DFT results

Task: estimate the SOGGA11-X result for Sb on the Ge site (site 1 of 2) in Al2Ge2O7 (P21/m) (1-in-8 replacement).
Answer: calculated energy separation between the highest filled and lowest empty states 3.205 eV, net μ_spin per cell 1 μ_B and maximum spin magnetic moment on a single atom 0.406 μ_B

Task: estimate the DFT-LDA result for SrCuBi (P63/mmc).
Answer: calculated energy separation between the highest filled and lowest empty states 0.000 eV